| Compound | Case | Functional | Minimum adsorbate–surface C–Ir distance [angstrom] | Minimum adsorbate–surface O–Ir distance [angstrom] | Maximum C-C bond length within the adsorbate [angstrom] | d_max(Ir-O) within the adsorbate [angstrom] | d_max(C-O) within the adsorbate [angstrom] |
|---|---|---|---|---|---|---|---|
| B-precovered Ir(211) slab (2.2 B atoms/nm²) with adsorbed Ir(acac)3 | 1.82 nm² cell, acac: acetylacetonate | rev-vdW-DF2 | 2.15 | 2.09 | 1.50 | 2.03 | 1.41 |